m-zirconium dioxide, vanadium substitutional on Zr, charge 0, spin 1/2, about C1 symmetry, nucleus: Zr with 7 O at 2.07 to 2.28 Å, 3.31 Å from the atom with the most spin by r2SCAN on HSE06 geometries (remark: hardly checked against measurements for such a metal; the isotropic part lacks core polarization; in a test radical the isotropic part was over 25% off the all-electron value) -> ⁹¹Zr anisotropic hyperfine coupling constant b (A∥ = a + 2b) -0.75 MHz